diamond cubic Si, (Au<sub>Si</sub> + N<sub>Si</sub>) complex, charge +1, spin 1/2, about C1 symmetry, nucleus: Si with 3 Si at 2.32 to 2.37 Å and 1 Au at 2.42 Å, 4.07 Å from the atom with the most spin
functional: DFT-HSE06
remark: the isotropic part lacks core polarization
A<sub>iso</sub>(²⁹Si): -53.1 MHz
axial component b of the ²⁹Si hyperfine tensor (A∥ = a + 2b): -21.9 MHz